DFT results

crystal	space group	case	theory	ionization potential [eV]
La3SbO7	Cmcm	(100) surface, ending in La over 3 O, from the bulk band edges	DFT-HSE06	3.60
(110) ullmannite-type IrSbSe surface	No. 198	top layer Se, then Ir2SbSe, from the bulk band edges	DFT-HSE06	5.59